Simulation summary

With DFT (PBEsol), we obtain for Hg_Ga in CoGaHfNi [F-43m, No. 216] (substitution level 1/8) a substitution energy of 1.24 eV.